| crystal | theory | remark | segregation energy relative to the same defect in bulk RhAl (negative = favourable) [eV] |
|---|---|---|---|
| diffusion of the pair of substitutional P and a vacancy on Rh sites along the Σ5 (310)[001] symmetric tilt grain boundary in CsCl-type RhAl | RPBE | not checked against measurements | -2.46 |